DFT results

formula & system & theory & remark & isotropic hyperfine parameter a(⁶⁹Ga) [MHz] & ⁶⁹Ga anisotropic hyperfine parameter b (A∥ = a + 2b) [MHz] \\
\hline
GaN & Ca–Sc defect pair (Ca_{Ga}–Sc_{Ga}), charge 0, spin 1/2, about C1 symmetry, nucleus: Ga with 4 N at 1.92 to 1.96 Å, 1.96 Å from the atom with the most spin, the higher in isotropic coupling's size of 2 such & DD-PBE0 on HSE06 geometries & the isotropic part lacks core polarization & -91.6 & 1.69 \\